Simulation summary

Mo₃Te₄ [R-3, no. 148], +2% strain along [0001], no Poisson relaxation by GGA-PBEsol -> total energy per atom referenced to zero strain 1.692 meV per atom, uniaxial stress (tension positive) 1.095 GPa
TiGeSe [P4/nmm, no. 129], +1% strain along [100], no Poisson relaxation by CHGNet 0.3.0 (machine-learned potential) -> total energy per atom referenced to zero strain 0.802 meV per atom, uniaxial stress (tension positive) 1.291 GPa